[HSE06] nitrided SiO2 on Si(110), Si dangling bond (backed by three Si, a centre of the Pb family) near the interface, 1.0 Å into the Si from interface 2 (remark: one site in one model; this method failed its lab check): thermodynamic charge-state transition energy (0/-1) measured from the valence band top of amorphous SiO2 = 4.57 eV, depth of the (0/-1) defect level below the conduction band edge of amorphous SiO2 = 2.91 eV
[HSE06] single oxygen vacancy near the interface between (100)-oriented orthorhombic Hf0.5Zr0.5O2 and the amorphous SiO2 beneath it, 5.9 Å into the orthorhombic Hf0.5Zr0.5O2 from interface 1, at a site bonded to 1 Hf + 2 Zr (remark: one site in one model; this method missed its lab check): thermodynamic charge-state transition energy (+1/0) measured from the valence band top of amorphous SiO2 = 4.73 eV, depth of the (+1/0) defect level below the conduction band edge of amorphous SiO2 = 2.74 eV, Et − EV (0/-1, o-Hf0.5Zr0.5O2) = 5.06 eV, transition level below conduction band of orthorhombic Hf0.5Zr0.5O2 (0/-1) = 0.51 eV, thermodynamic charge-state transition energy (0/-1) measured from the valence band top of amorphous SiO2 = 5.71 eV, depth of the (0/-1) defect level below the conduction band edge of amorphous SiO2 = 1.76 eV
[HSE06] interstitial H near the interface of nitrided SiO2 on the polar faces of 4H-SiC, 2.1 Å into the 4H-SiC from interface 2, the C face, (000-1), of 4H-SiC against nitrided SiO2, bonded to 1 C at charge +1, bonded to 1 C at charge -1 (remark: one site in one model; this method missed its lab check): thermodynamic charge-state transition energy (0/-1) measured from the valence band top of amorphous SiO2 = 3.85 eV, depth of the (0/-1) defect level below the conduction band edge of amorphous SiO2 = 3.62 eV
[HSE06] N vacancy close to the interface between SiO2 and the underlying Si3N4, 4.6 Å into the amorphous Si3N4 from interface 1, at a site bonded to 3 Si (remark: one site in one model; the glass itself may hold the carrier; not converged with the cell's size; this method missed its lab check): thermodynamic charge-state transition energy (-2/-3) measured from the valence band top of amorphous SiO2 = 6.61 eV, depth of the (-2/-3) defect level below the conduction band edge of amorphous SiO2 = 0.86 eV